gaseous Pt(CO)2(py)⁺, doublet, cation of: dicarbonyl(pyridine)platinum by ωB97X-D3(BJ) → highest Hirshfeld spin population on one carbonyl ligand 0.11, Hirshfeld spin population on the pyridine ligand 0.07